{"compound": "BiSnNb", "space_group": "Fddd", "method": "r2SCAN", "remark": "metallic, and in good metals electrons carry most of the heat", "Pugh ratio (K/G)": 1.57, "longitudinal speed of sound [km/s]": 4.34, "transverse wave speed c_T [km/s]": 2.55, "average elastic wave velocity v_m [km/s]": 2.83, "Debye temperature θ_D [K]": 294, "κ_L,min [W/mK]": 0.64}